DFT results

HSE06 on r2SCAN geometries run on amorphous In-Zn oxide (In:Zn = 5:1), H on metal at interstitial H (charge -1) (remark: such values missed their lab check, which had only other elements; a learned potential made the glass; some sites aren't minima in HSE06; some sites include a lasting rearrangement of the glass; most sites probably have a lower form) finished: mean magnitude of the ²H quadrupolar coupling constant C_Q over 30 sites = 0.054 MHz, ²H nuclear quadrupole coupling constant C_Q (absolute value, minimum over 30 sites) = 0.027 MHz, ²H quadrupole coupling e²qQ/h (C_Q), largest magnitude among 30 sites = 0.101 MHz, 1σ dispersion in the magnitude of C_Q (e²qQ/h) for ²H over 30 sites = 0.017 MHz, mean abs(C_Q) of ²H over 17 sites coordinated by 2 In = 0.057 MHz, mean abs(C_Q) of ²H over 5 sites coordinated by 3 In = 0.049 MHz
LAK on r2SCAN geometries run on a-InGaZnO (In:Ga:Zn = 10:1:1), hydroxyl's H at an O vacancy holding two H (charge +2) (remark: such values missed their lab check, which had only other elements; a learned potential made the glass; some sites include a lasting rearrangement of the glass) finished: mean magnitude of the ²H quadrupolar coupling constant C_Q over 7 sites = 0.249 MHz, ²H nuclear quadrupole coupling constant C_Q (absolute value, minimum over 7 sites) = 0.121 MHz, ²H quadrupole coupling e²qQ/h (C_Q), largest magnitude among 7 sites = 0.301 MHz, 1σ dispersion in the magnitude of C_Q (e²qQ/h) for ²H over 7 sites = 0.066 MHz
LAK on r2SCAN geometries run on amorphous In-Ga-Zn oxide (In:Ga:Zn = 2:1:3), H on metal at an O vacancy holding one H (charge -1; with two electrons trapped on metals) (remark: such values missed their lab check, which had only other elements; a learned potential made the glass; most sites may ionize in a larger cell; some sites aren't minima in HSE06; some sites include a lasting rearrangement of the glass; most sites are probably less stable than at charge +1) finished: mean magnitude of the ²H quadrupolar coupling constant C_Q over 25 sites = 0.057 MHz, ²H nuclear quadrupole coupling constant C_Q (absolute value, minimum over 25 sites) = 0.034 MHz, ²H quadrupole coupling e²qQ/h (C_Q), largest magnitude among 25 sites = 0.093 MHz, 1σ dispersion in the magnitude of C_Q (e²qQ/h) for ²H over 25 sites = 0.014 MHz, mean abs(C_Q) of ²H over 4 sites coordinated by 2 In = 0.047 MHz, mean abs(C_Q) of ²H over 5 sites coordinated by 1 In and 1 Zn = 0.066 MHz
LAK on r2SCAN geometries run on indium zinc oxide (amorphous, 1 In per 1 Zn), hydroxyl's H at interstitial H (charge +1) (remark: such values missed their lab check, which had only other elements; a learned potential made the glass; some sites aren't minima in HSE06; some sites include a lasting rearrangement of the glass) finished: magnitude of the ²H NQCC C_Q, 6-site average for O–H groups bound through O to 1 In and 2 Zn = 0.233 MHz, mean absolute value of C_Q(H-2) over the 4 sites where its O neighbour is bonded to 3 Zn = 0.198 MHz